Calculated properties

| Crystal | Space group | System | Theory | Remark | Result |
|---|---|---|---|---|---|
| AlH(NH2)⁻ formation by electron attachment to gas-phase AlH2(NH2) with loss of a neutral hydrogen atom | - | - | B2GP-PLYP-D3(BJ)//ωB97X-D3(BJ) | not checked against measurements | thermochemical threshold at 0 K 2.73 eV |
| one He atom on free-standing graphene with a divacancy | - | - | transition-state theory on RPBE-D3(0) on r2SCAN+rVV10 geometries | not checked against measurements; rough, by a factor of ten or more; no tunnelling | log₁₀ of the per-pore translocation rate in s⁻¹ from gas at 25 °C and 1 bar -49.4; log₁₀ of the per-pore translocation rate in s⁻¹ from gas at 400 °C and 1 bar -18.2 |
| gas-phase reaction HfCpCl3 + cyclo[OSiH2OSiH2OSiH2OSiH2] → Hf(OSiH2OSiH2OSiH2OSiH2Cl)CpCl2 | - | second reactant: a molecular model of a siloxane ring of four Si; surface modeled: silica | ωB97X-D3(BJ) | - | Hf···Cl distance for the cleaved bond in the product 5.39 angstrom; MBO of the broken Hf–Cl bond in the product 0.00; Hf-O distance in the product (new bond) 1.94 angstrom; BO_Mayer(Hf–O) of the new bond in the product 1.01; Si-Cl distance in the product (new bond) 2.06 angstrom; BO_Mayer(Si–Cl) of the new bond in the product 1.10 |
| β-silicon nitride | - | calcium-on-silicon substitution (CaSi) | DFT-HSE06 | - | zero-phonon line (ZPL) for electron capture at q = -1 3.97 eV; lattice relaxation energy for electron capture by the -1 charge state 1.27 eV; emission peak energy for radiative electron capture in charge state -1 2.70 eV; emission linewidth at 300 K for electron capture by the -1 charge state 0.80 eV |
| SiClI2* dissociation to SiI2* + Cl* over the Ru/Si-terminated CsCl-type RuSi(110) slab | - | - | optB88-vdW//rev-vdW-DF2 | the same calculation in rev-vdW-DF2 missed its lab check; the saddle is mainly another motion than the bond's breaking | E_TS − E_IS, with the adsorbed reactant as initial state 1.08 eV |
| amorphous SiO2 with 4.1 OH per nm² | - | reaction O-H* + MoOF4 → O-MoOF3* + HF at a full inhibitor layer of bis(dimethylamino)dimethylsilane (bound by SiMe2(NMe2)2 + H* → SiC4H12N* + C2H7N; 2.1 per nm²), 1.45 nm² cell, gas at 10 Pa | transition-state theory on rev-vdW-DF2//r2SCAN+rVV10 | not checked against measurements; one patch of a glass that a learned potential made; the slab has a lower form; with estimated vibrations | activation energy of the reaction from the adsorbed state, from the local Arrhenius slope at 400 °C 1.31 eV; log10[k(400 °C)/s⁻¹] for the adsorbed precursor state reacting 3.4; log10(k_rev/s⁻¹) at 400 °C 11.3; log10 of the reaction probability at 400 °C -8.0 |
| OCHNCO adsorbed on Cu(111) | - | - | r2SCAN+rVV10//rev-vdW-DF2 | the same calculation in rev-vdW-DF2 missed its lab check on binding energies | adsorption Gibbs free energy ΔG_ads(T, p) at T = 200 °C and p = 10 Pa, harmonic approximation 0.07 eV; adsorption Gibbs free energy ΔG_ads(T, p) at T = 300 °C and p = 10 Pa, harmonic approximation 0.35 eV; adsorption Gibbs free energy ΔG_ads(T, p) at T = 400 °C and p = 10 Pa, harmonic approximation 0.62 eV |
| clean Ge(001)-(2×1) under −1.5% biaxial strain | - | reaction Ge2H6(g) → GeH3* + GeH3* (dissociative adsorption; the two halves go to facing atoms of two dimer rows) at whichever two nearby dimer atoms give the lowest path (bare Ge and bare Ge), in-plane supercell area 2.48 nm² | transition-state theory on r2SCAN+rVV10 | this method missed its lab check on barriers; a lower path may exist | decadic logarithm of the rate per available site in 1/s, from the gas phase over the barrier, at 1 Torr and 300 °C 0.9; decadic logarithm of the rate per available site in 1/s, from the gas phase over the barrier, at 1 Torr and 400 °C 1.0; decadic logarithm of the rate per available site in 1/s, from the gas phase over the barrier, at 1 Torr and 500 °C 1.1; log10 of the rate coefficient in s⁻¹ for crossing the barrier out of the adsorbed state at 300 °C 7.1; log10 of the rate coefficient in s⁻¹ for crossing the barrier out of the adsorbed state at 400 °C 7.9; log10 of the rate coefficient in s⁻¹ for crossing the barrier out of the adsorbed state at 500 °C 8.4 |
| the gas-phase ion-pair formation e⁻ + MoCp(CO) → MoCp⁻ + CO⁺ + e⁻ | - | - | PBE0-D3(BJ)//ωB97X-D3(BJ) | not checked against measurements; a ground state's spin is unsure | thermochemical threshold at 0 K 15.36 eV |
| InGaZnO4 (amorphous, quench rate = 270 K/ps) | - | Zn atom (bonded to 5 O; 3.46 Å from the defect) at an O vacancy (charge 0; the missing O was bonded to 2 Ga and 1 Zn; nearest metals Zn at 1.6 Å, Ga at 1.8 Å, Ga at 1.8 Å, Zn at 3.2 Å and In at 3.4 Å) | LAK on r2SCAN geometries | such values missed their lab check; a learned potential made the glass | C_Q(⁶⁷Zn) -22.9 MHz |
| YAl3N4 | Cm, no. 8 | lanthanum-on-yttrium substitution (LaY), ordered phase of the alloy | DFT-r2SCAN | - | Q_Bader(La), q = 0 1.75 e |
| single Ag adatom on H-terminated Si(111) (one H per surface Si atom) | - | - | rev-vdW-DF2 | the same calculation in r2SCAN+rVV10 missed its lab check on metal adatoms | E_b of the adatom relative to the free atom (negative = bound) -0.465 eV |
| third transition state in the aqueous cleavage of the Ge-Ge bond of GeHF2-GeH3 (a cluster model of germanium) by F⁻ | - | 3 further explicit waters, etchant at 1 mol/L, associative path; at this point: Ge-Ge breaks | B3LYP-D4/C-PCM | - | Ge–Ge(leaving group) distance 3.364 angstrom; abs(ν_imag) 98 cm^-1 |
| hydroxylated α-Al2O3(0001) surface with 15.3 bridging OH groups per nm² | - | band of the bend of OH bonded to two Al (mixed with the bend of OH bonded to two Al and Hf; the lower in wavenumber of 2 such; one mode per cell) at the reacting site after the step O-H* + HfCl4 → O-HfCl3* + HCl, 1.4 nm² per periodic cell | r2SCAN+rVV10 | the product may have lower forms | share of the assigned vibration in the band 67 % |
| reaction RhO(cod)* → Rh(cod)* + O* on Rh(211) | - | cod: 1,5-cyclooctadiene | rev-vdW-DF2 | this method missed its lab check | E_TS − E_IS, with the adsorbed reactant as initial state 0.26 eV |
| monoclinic (P21/c) HfO2 with Nd on 18.8% of the cation sites and compensating vacancies on 4.69% of the O sites | - | stress-free, one quasi-random Hf26Nd6O61 cell | DFT-PBEsol | not checked against measurements; the polar phase is strongly distorted | energy relative to the polar o-phase (Pca2_1) -3.8 meV per formula unit |
| Pca2₁ ZrO2 with 3.12% Si on the cation sites | - | at zero stress, single quasirandom Zr31SiO64 supercell without domain walls, tensor axes: 1 long axis, 3 along P (P = 0 in fluorite) | r2SCAN+rVV10 | not checked against measurements | piezoelectric strain constant d33 -2.9 pm/V; piezoelectric strain constant d31 -4.0 pm/V; piezoelectric strain constant d32 -3.4 pm/V; piezoelectric strain constant d15 -5.5 pm/V; piezoelectric strain constant d24 12.9 pm/V; d33,f of a substrate-clamped film along the c axis -4.96 pm/V |
| polar orthorhombic (Pca21) ZrO2 with Gd on 12.5% of the cation sites and compensating vacancies on 3.12% of the O sites | - | zero pressure, one Zr28Gd4O62 SQS | r2SCAN+rVV10 | a more distorted form of the stress-free polar phase is lower | cell volume divided by the number of cation sites 34.94 Å3; mean anion polar displacement (fluorite reference) 0.240 angstrom |
| gaseous Li(acac) | - | acac: acetylacetonato | PBE0-D3(BJ) | - | Li-O bond distance, center to ligand 1.772 angstrom; IAO charge on the central Li 0.88 e; net Bader charge on the Li center 0.91 e |
| ordered Hf0.5Zr0.5O2 | Pc, no. 7 | antimony-on-hafnium substitution (SbHf), polar orthorhombic phase, Hf and Zr in alternate (001) planes, charge -2, spin 1/2, about C1 symmetry, nucleus: O with 2 Zr at 2.00 to 2.23 Å and 1 Hf at 2.11 Å, 2.23 Å from the atom with the most spin | r2SCAN on HSE06 geometries | this charge is never the stable one; a lower, rearranged state exists | ¹⁷O C_Q 1.50 MHz; atomic spin population (Voronoi partitioning) 0.056 electrons |
| non-crystalline In–Ga–Zn oxide with [In]:[Ga]:[Zn] = 1:3:2 | - | O atom (bonded to 1 Ga and 2 Zn; 1.89 Å from the defect) at interstitial H (charge +1; as a hydroxyl; nearest metals Zn at 2.5 Å, In at 2.7 Å, Zn at 2.8 Å, Ga at 3.0 Å and Zn at 3.0 Å) | DFT-r2SCAN | not checked against measurements; a learned potential made the glass; without the cell's charged background, about 0.2 eV higher per unit of positive charge; with the core hole its sign may differ | initial-state chemical shift of the O 1s binding energy from its mean in the defect-free film -0.11 eV; initial-state contribution to the O 1s binding energy shift, referenced to the same atom with no defect present 0.31 eV |
| single gas-phase pair of neutral Ne and Sr atoms | - | lowest-energy state found, classical scattering from the repulsive branch, as a function of c.m. collision energy | scalar-relativistic LDA | not checked against measurements | σ_m at 100 eV 3.11 Å²; σ_m at 300 eV 1.78 Å²; σ_m at 1000 eV 0.880 Å²; σ_m at 3000 eV 0.395 Å² |
| gallium nitride | - | hydrogen-on-nitrogen substitution (HN) | DFT-r2SCAN | - | Q_Bader(H), q = +2 -0.55 e; Q_Bader(H), q = 0 -0.52 e |
| interstitial Re in amorphous WN | - | relaxed from the largest voids, site-averaged | RPBE on r2SCAN geometries | not checked against measurements; a learned potential made the glass; the glass settled further at some sites | E_sol vs. bulk Re 1.10 eV |
| TiSi2(001) (Strukturbericht C54, clean surface) | - | surface Ti atom (bonded to H and 7 Si, and to C and Ga of the adsorbate; level with the adsorbate-free surface's top heavy atom) beside reacted GaMe3 (split into C2H6Ga (on Si and Ti) and CH3 (on Si and Ti)), 0.64 nm⁻² coverage | PBEsol ΔSCF on r2SCAN+rVV10 geometries | its lab check passed, but had no case like this; the thin slab distorts; the surface is metastable, as it has a lower form; its calibration, in a metal, may not carry over; other products may be lower | Ti 2p3/2 binding energy (referenced to the Fermi level, calibrated to one measured line) 453.82 eV |
| (Nd, H) co-doped rutile TiO2 (1 Ti-site Nd and 1 interstitial H in 8 f.u.) | - | space group P1, fully optimized lattice, most stable atomic arrangement found | DD-PBE0 on r2SCAN+rVV10 geometries | not checked against measurements; the rutile cell is partly reconstructed; 4f levels left out | computed bandgap 3.89 eV |
| gas-phase dissociation ZrCl4(py)⁺ → ZrCl4 + pyridine⁺ | - | py: pyridine | ωB97M-V//ωB97X-D3(BJ) | not checked against measurements | D(0 K) 0.57 eV |
| amorphous In-Ga-Zn oxide (In:Ga:Zn = 2:1:2) | - | O atom (bonded to 2 In and 2 Zn; 2.77 Å from the defect) at interstitial H (charge -1; as H on metal; nearest metals Zn at 1.8 Å, In at 1.9 Å, Zn at 2.4 Å, In at 3.3 Å and Zn at 3.4 Å) | DFT-r2SCAN | not checked against measurements; a learned potential made the glass; usually not the lowest form at this charge; without the cell's charged background, about 0.2 eV higher per unit of positive charge; with the core hole its sign may differ | initial-state chemical shift of the O 1s binding energy from its mean in the defect-free film -0.11 eV; initial-state contribution to the O 1s binding energy shift, referenced to the same atom with no defect present -0.39 eV |
| organosilicate glass (SiCOH) with CH2 as a quarter of its bridges (modelled as Si32C16O48H32) | - | reaction Si-C + HCl → Si-Cl + H-C of one molecule with one Si-C bond, at one 1.9 Å bond picked for a low product, with the attacked Si bonded to 1 O and 3 C, and the leaving C to 2 H and 2 Si at angles of 108°, 109° and 117° to the bond, with the molecule beside it, before it reacts | r2SCAN+rVV10 | the glass is a bond-switching model | distance of the departing carbon atom from the attacked silicon atom 1.89 angstrom; distance between the attacked Si and the Cl of the molecule 4.94 angstrom; Cl(molecule)–H(transferred) distance 1.31 angstrom; distance between the leaving C and the transferred H 4.39 angstrom |
| Si0.5Ge0.5(100)(2×1) with one H on each dimer atom and 0.8 HF per nm² adsorbed onto it | - | 1.23 nm² slab cell | r2SCAN+rVV10 | a rebuilt layer, which a real surface needn't reach; from a provisional projection; one random arrangement of the alloy | mean ICOHP of the intact back bonds to Ge, Si before the modification (surface Ge bonded to 1 H of the added atoms) -5.27 eV; mean ICOHP of the intact back bonds to Ge, Si after the modification (surface Ge bonded to 1 H of the added atoms) -5.34 eV |
| bixbyite In2O3 | Ia-3 | Cu on In's site, charge -1, spin 1/2, on the In site with 6 O at a mean 2.19 Å, about C2 symmetry, nucleus: In with 6 O at 2.13 to 2.23 Å, 3.72 Å from the atom with the most spin, mean of 2 alike | DFT-HSE06 | the isotropic part lacks core polarization | A_iso(¹¹⁵In) -3.81 MHz; b(¹¹⁵In) (A∥ = a + 2b) 1.12 MHz |
| β-magnesium silver antimonide | - | cell and coordinates from the r²SCAN meta-GGA | DFT-HSE06 | - | product of bulk resistivity and electron mean free path for current along a, with constant mean free path 67.8 ×10⁻¹⁶ Ω m²; ρ₀λ product along c (constant mean free path approximation) 75.8 ×10⁻¹⁶ Ω m²; resistivity scaling figure of merit ρλ (constant-λ approximation, from orientation-averaged σ) 70.2 ×10⁻¹⁶ Ω m² |